Task: estimate the HSE06 + one-dimensional multiphonon theory result for selenium replacing oxygen (Se_{O}) in baddeleyite-type hafnium(IV) oxide (4-fold Hf-coordinated O site, mean distance 2.20 Å, total magnetic moment 0 μB for q = +4 and 1 μB for q = +3, metastable configuration for q = +3) (remark: it has rearranged away from the named sites; one charge is never the lowest (negative U); from an extrapolated curve; other routes probably dominate; such values missed their lab check badly, and real capture can be far faster).
Answer: electron capture cross-section σn at 300 K via direct multiphonon emission, defect charge q = +4 before capture 4.6e-16 cm², electron capture cross-section σn at 150 K via direct multiphonon emission, defect charge q = +4 before capture 3e-16 cm², electron capture cross-section σn at 450 K via direct multiphonon emission, defect charge q = +4 before capture 9.1e-16 cm², electron capture coefficient Cn at 300 K by direct multiphonon capture, initial charge state +4 4.3e-09 cm³/s and thermal activation energy of σn near 300 K, electron capture at q = +4 0.04 eV

Q: What does DD-r2SCAN + one-dimensional multiphonon theory with HSE06 coupling give for an interstitial platinum atom (Pt_{i}) in low quartz (silicon(IV) oxide) (total magnetic moment 0 μB for q = 0 and 1 μB for q = -1) (remark: one charge is never the lowest (negative U); one vibration describes it poorly; near or past the s-wave limit, so it only shows fast capture; such values missed their lab check badly, and real capture can be far faster)?
A: The electron capture cross-section σn at 300 K via direct multiphonon emission, defect charge q = 0 before capture is 1.4e-13 cm².

Task: estimate the HISS + one-dimensional multiphonon theory with HSE06 coupling result for an interstitial molybdenum atom (Mo_{i}) in hexagonal gallium mononitride (total magnetic moment 3 μB for q = +3 and 2 μB for q = +2) (remark: from an extrapolated curve; other routes probably dominate; such values missed their lab check badly, and real capture can be far faster).
Answer: electron capture cross-section σn at 300 K via direct multiphonon emission, defect charge q = +3 before capture 3.9e-20 cm²

Q: What does r2SCAN + one-dimensional multiphonon theory with HSE06 coupling give for interstitial N in beta-Si3N4 (P63/m) (net spin 0 μB at charge -1 and 1 μB at charge -2, in a metastable form at charge -1) (remark: one charge is never the lowest (negative U); such values missed their lab check badly, and real capture can be far faster)?
A: The electron capture cross-section σn at 300 K via direct multiphonon emission, defect charge q = -1 before capture is 2.6e-20 cm².

Task: estimate the r2SCAN + one-dimensional multiphonon theory with HSE06 coupling result for rhenium replacing zirconium (Re_{Zr}) in monoclinic zirconium(IV) oxide (No. 14) (total magnetic moment 3 μB for q = 0 and 2 μB for q = -1) (remark: from an extrapolated curve; near or past the s-wave limit, so it only shows fast capture; such values missed their lab check badly, and real capture can be far faster).
Answer: electron capture cross-section σn at 300 K via direct multiphonon emission, defect charge q = 0 before capture 6.2e-15 cm²

Q: What does r2SCAN + one-dimensional multiphonon theory with HSE06 coupling give for an interstitial zinc atom (Zn_{i}) in c-elemental silicon (total magnetic moment 0 μB for q = +2 and 1 μB for q = +1) (remark: other routes probably dominate; such values missed their lab check badly, and real capture can be far faster)?
A: The direct multiphonon hole capture cross-section at 300 K, charge state +1 is 2.7e-20 cm².

Task: estimate the r2SCAN + one-dimensional multiphonon theory with HSE06 coupling result for an interstitial carbon atom (C_{i}) in diamond-cubic germanium (total magnetic moment 1 μB for q = +1 and 0 μB for q = 0) (remark: the spin is unsure; such values missed their lab check badly, and real capture can be far faster).
Answer: direct multiphonon hole capture cross-section at 300 K, charge state 0 3.4e-15 cm²

Q: What does HISS + one-dimensional multiphonon theory with HSE06 coupling give for Cu on C's site in C (Fd-3m) (net spin 2 μB at charge +1 and 3 μB at charge 0) (remark: the spin is unsure; from an extrapolated curve; other routes probably dominate; such values missed their lab check badly, and real capture can be far faster)?
A: The direct multiphonon hole capture cross-section at 300 K, charge state 0 is 8.3e-22 cm².

Task: estimate the HISS + one-dimensional multiphonon theory with HSE06 coupling result for an interstitial fluorine atom (F_{i}) in monoclinic InGaZnO4 (indium gallium zinc oxide) (No. 10) (cation-ordered structure, total magnetic moment 1 μB for q = 0 and 0 μB for q = -1) (remark: one vibration describes it poorly; from an extrapolated curve; other routes probably dominate; such values missed their lab check badly, and real capture can be far faster).
Answer: direct multiphonon hole capture cross-section at 300 K, charge state -1 1.3e-14 cm²

Task: estimate the r2SCAN + one-dimensional multiphonon theory with HSE06 coupling result for interstitial Ga in beta-Ga2O3 (C2/m) (net spin 0 μB at charge +3 and 1 μB at charge +2) (remark: one charge is never the lowest (negative U); from an extrapolated curve; near or past the s-wave limit, so it only shows fast capture; such values missed their lab check badly, and real capture can be far faster).
Answer: electron capture cross-section σn at 300 K via direct multiphonon emission, defect charge q = +3 before capture 1.2e-13 cm²

Task: estimate the HSE06 + one-dimensional multiphonon theory result for a defect pair of a vacant silicon site and fluorine replacing carbon (Va_{Si}–F_{C}) in 4H-carborundum (No. 186) (at the hexagonal C site and the quasi-cubic Si site, total magnetic moment 0 μB (charge -1) and 1 μB (charge -2), metastable state of charge -2) (remark: such values missed their lab check badly, and real capture can be far faster).
Answer: electron capture cross-section σn at 300 K via direct multiphonon emission, defect charge q = -1 before capture 5.9e-17 cm², electron capture cross-section σn at 150 K via direct multiphonon emission, defect charge q = -1 before capture 1.9e-17 cm², electron capture cross-section σn at 450 K via direct multiphonon emission, defect charge q = -1 before capture 8.9e-17 cm², electron capture coefficient Cn at 300 K by direct multiphonon capture, initial charge state -1 1.2e-09 cm³/s and thermal activation energy of σn near 300 K, electron capture at q = -1 0.03 eV

Q: What does HISS + one-dimensional multiphonon theory with HSE06 coupling give for calcium replacing aluminum (Ca_{Al}) in wurtzite aluminium nitride (No. 186) (total magnetic moment 2 μB for q = +1 and 1 μB for q = 0) (remark: such values missed their lab check badly, and real capture can be far faster)?
A: The direct multiphonon hole capture cross-section at 300 K, charge state 0 is 5.9e-15 cm².

Task: estimate the HSE06 + one-dimensional multiphonon theory result for a vacancy of Si in Si2N2O (Cmc21) (net spin 0 μB at charge -2 and 1 μB at charge -3, in a metastable form at charge -3) (remark: a lower electronic state was found; the carrier changes its orbital on the way; one vibration describes it poorly; from an extrapolated curve; the repulsion is overstated; depends on where the coupling is taken; such values missed their lab check badly, and real capture can be far faster).
Answer: electron capture cross-section σn at 300 K via direct multiphonon emission, defect charge q = -2 before capture 1.1e-23 cm², electron capture cross-section σn at 450 K via direct multiphonon emission, defect charge q = -2 before capture 1.3e-22 cm², electron capture coefficient Cn at 300 K by direct multiphonon capture, initial charge state -2 1.8e-16 cm³/s and thermal activation energy of σn near 300 K, electron capture at q = -2 0.17 eV

Task: estimate the DD-r2SCAN + one-dimensional multiphonon theory with HSE06 coupling result for bromine replacing oxygen (Br_{O}) in alpha-aluminum(III) oxide (No. 167) (total magnetic moment 0 μB for q = +5 and 1 μB for q = +4) (remark: it has rearranged away from the named sites; one charge is never the lowest (negative U); an unsure charge correction; the repulsion is overstated; such values missed their lab check badly, and real capture can be far faster).
Answer: direct multiphonon hole capture cross-section at 300 K, charge state +4 2.1e-24 cm²

Task: estimate the HISS + one-dimensional multiphonon theory with HSE06 coupling result for phosphorus replacing gallium (P_{Ga}) in zinc-blende gallium monoarsenide (N↑ − N↓ equivalent to 1 μB at q = +1 and 0 μB at q = 0, higher-lying local minimum at q = 0) (remark: the same atoms are lower as another defect; from an extrapolated curve; other routes probably dominate; such values missed their lab check badly, and real capture can be far faster).
Answer: electron capture cross-section σn at 300 K via direct multiphonon emission, defect charge q = +1 before capture 2.7e-16 cm²

Task: estimate the r2SCAN + one-dimensional multiphonon theory with HSE06 coupling result for Rh on Zn's site in wurtzite ZnO (P63mc) (net spin 2 μB at charge +1 and 3 μB at charge 0) (remark: one vibration describes it poorly; other routes probably dominate; such values missed their lab check badly, and real capture can be far faster).
Answer: electron capture cross-section σn at 300 K via direct multiphonon emission, defect charge q = +1 before capture 1.1e-19 cm²